DFT results

transition-state theory on r²SCAN+rVV10 predicts that the reaction SiH3Cl(g) → SiH2Cl* + H* (dissociative adsorption) at the two atoms of one dimer (bare Ge and bare Ge) on 2×1-reconstructed Si(001), otherwise H-terminated (2.36 nm² supercell) (remark: this method missed its lab check on barriers) has a log10 of the rate constant of crossing the barrier in s⁻¹ (from the adsorbed state, 800 °C) of 10.7 and a log10 of the rate constant of crossing the barrier in s⁻¹ (from the adsorbed state, 1000 °C) of 10.9.
transition-state theory on RPBE//r²SCAN+rVV10 gives the reaction NH3(g) → NH2* + H* (dissociative adsorption) at the two atoms of one dimer (bare Si and bare Si) on 2×1-reconstructed Si(001) with all other surface sites terminated by Cl (cell area 2.36 nm²) (remark: r2SCAN+rVV10 missed its lab check on barriers) a log10 of the rate constant of crossing the barrier in s⁻¹ (from the adsorbed state, 400 °C) of 6.4, a log10 of the rate constant of crossing the barrier in s⁻¹ (from the adsorbed state, 600 °C) of 7.9, a log10 of the rate constant of crossing the barrier in s⁻¹ (from the adsorbed state, 800 °C) of 8.9 and a log10 of the rate constant of crossing the barrier in s⁻¹ (from the adsorbed state, 1000 °C) of 9.6.
transition-state theory on ωB97M-V//r²SCAN+rVV10 with a CCSD(T) cluster correction gives the etch step (*O)3SiF + HF(g) + H2O(g) → (*O)2SiF2 + *OH + H2O(g) (HF breaking the Si-O back bond, with H2O as the proton's relay) on α-cristobalite SiO2(101) with 4.9 ≡Si-OH per nm² (one OH per surface Si bearing it) (1.63 nm² supercell) (remark: r2SCAN+rVV10 missed its lab check on barriers; a lower path may exist; the products lie above the transition state) a log10 of the rate constant of crossing the barrier in s⁻¹ (from the adsorbed state, 25 °C) of -12.6, a log10 of the rate constant of crossing the barrier in s⁻¹ (from the adsorbed state, 250 °C) of -2.4 and a log10 of the rate constant of crossing the barrier in s⁻¹ (from the adsorbed state, 600 °C) of 3.0.